With DFT-HSE06, we obtain for NiTa2Cl12 (P-1) (-3.6% uniaxial strain along [100]) a theoretical VBM–CBM gap of 3.55 eV.

With AM05, we obtain for Sc₄PSe₃ (I4/mmm) (on the lattice of Sc4AsSe3) a theoretical VBM–CBM gap of 0.00 eV.

Calculations on Ca2Au2AsSb (P3m1) (+3% biaxial strain in the (0001) plane, other dimensions held) with DFT-r2SCAN yield a theoretical VBM–CBM gap of 0.00 eV.

Calculations on HgZn₃S₄ (Amm2) (Imm2 order) with DFT-HSE06 yield a theoretical VBM–CBM gap of 2.15 eV.

Calculations on InAl₂B₂As₅ (P1) (Cm order with 37% unlike pairs) with WC yield a theoretical VBM–CBM gap of 0.22 eV.

With rev-vdW-DF2, we obtain for Sn₂HfSSe₅ (P3m1) a theoretical VBM–CBM gap of 0.46 eV.

With DFT-PBEsol, we obtain for MnFeHfGa₂ (I-4m2) a theoretical VBM–CBM gap of 0.00 eV.

Calculations on In₂GaSe₂S (P3m1) (at 1.5 GPa) with HSE06+D3 yield a theoretical VBM–CBM gap of 1.40 eV.

With WC, we obtain for BeHgGe₂As₄ (I-42m) a theoretical VBM–CBM gap of 0.00 eV.

Calculations on ZrTa₃ (Fm-3m) with sX-LDA yield a theoretical VBM–CBM gap of 0.00 eV.

Calculations on rock-salt NaCl (Fm-3m) with HSE06@PBE yield a theoretical VBM–CBM gap of 6.46 eV. When NaCl (Fm-3m) is measured, the band gap is 8.75 eV.

With DFT-HSE06, we obtain for indium bismuthide (P4/nmm) (+1.6% biaxial strain in the (110) plane) a theoretical VBM–CBM gap of 0.00 eV.